amorphous HfO2 with 6.7×10¹⁴ OH/cm², reaction Hf(NMe2)4 → HfC8H24N4(H)* (in which the surface's O-H bond parts, with what it took from the surface in brackets; Hf(NMe2)4 = tetrakis(dimethylamido)hafnium) at a full inhibitor layer of 1-hexyne (bound by BuCCH + OH* → C6H9* + H2O; 5.0 per nm²), 1.19 nm² supercell, gas pressure 10 Pa by transition-state theory on rev-vdW-DF2//r²SCAN+rVV10 (remark: not checked against measurements; a higher saddle may lie on the way; an unconfirmed saddle; one patch of a glass that a learned potential made; the inhibitors move aside, over an unknown barrier; with estimated vibrations) → Arrhenius activation energy referenced to the adsorbed state at 250 °C 3.00 eV, base-10 logarithm of the unimolecular rate constant from the adsorbed state in s⁻¹ at 250 °C -19.0, log10 of the forward rate per site in s⁻¹ at 250 °C, ignoring the reverse reaction -30.2